Calculated properties

a 6-atom Mg cluster on Si(100)-(2×1), with one H on each dimer atom, lowest form found, unreacted with the surface
functional: HSE06+D3(BJ)//r2SCAN+rVV10
remark: the same calculation in r2SCAN+rVV10 missed its lab check; the intact adatom is only metastable; a larger cell may hold a lower, longer shape; rests on an intact structure that is metastable against reacting with the surface
E$_b$ = [n E$_{adatom}$/slab − E$_{cluster}$/slab − (n − 1) E$_{slab}$]/n: 0.25 eV

2-atom Pt cluster on bare distorted cubic TaN(100), lowest-lying isomer found, unreacted with the support
functional: r2SCAN+rVV10
remark: this method missed its lab check; rests on an intact structure that is metastable against reacting with the surface; the program warned about an electronic state; the slab's magnetism may be an artefact; a soft, vacancy-free slab, unlike the real crystal
E$_b$ = [n E$_{adatom}$/slab − E$_{cluster}$/slab − (n − 1) E$_{slab}$]/n: 0.24 eV
energy required to detach a single atom from the cluster onto the bare surface as an isolated adatom: 0.48 eV